Calculated properties

[MACE-MPA-0 (machine-learned potential)] Ta2RuAl intermetallic (Immm) (remark: without LO-TO splitting): highest zone-center phonon frequency = 258 cm-1
[SevenNet-0 (machine-learned potential)] TiNb2RuN4 (P-3m1): elastic constant C44 = 81.94 GPa, Poisson's ratio (Hill average) = 0.341, longitudinal speed of sound in a polycrystal = 7.147 km/s, transverse speed of sound in a polycrystal = 3.514 km/s, elastic Debye temperature = 535.4 K
[PBEsol] ZrNbCSn (P-3m1) (remark: without LO-TO splitting): highest zone-center phonon frequency = 625 cm-1
[rVV10] indium gallium fluoride (In2GaF5) (I4mm): volume = 19.9 Å³/atom
[SevenNet-0 (machine-learned potential)] As2CuO4 (P4/ncc) (remark: not the ground state): lowest optical phonon at the zone centre (negative if imaginary) = -58.53 cm⁻¹
[r2SCAN] RuCo2NiSi8 (P4/mmm), +3% biaxial strain in the (001) plane, other dimensions held: mean distance to the nearest neighbour = 2.366 Å, shortest distance from Ni to its first shell of neighbours = 2.405 Å, longest distance from Ni to its first shell of neighbours = 2.405 Å
[PBEsol] Li2SnGeSeS3 (Cm): bulk modulus = 26 GPa
[r²SCAN+rVV10] MoFeCoSi (F-43m): formation energy = -0.12 eV/atom